Computed values

formula & symmetry & case & theory & lattice constant a [Å] & unit cell dimension c [Å] & average distance from the dopant site to its 6 nearest neighbors [Å] & ΔV/V (per-atom volumes) [%] \\
\hline
hexagonal CrMo$_3$N$_4$ & No. 187 & Cr-site Mn (Mn$_\text{Cr}$), substituted fraction x = 1/4 & GGA-PBEsol & 2.796 & 11.06 & 2.058 & 0.331 \\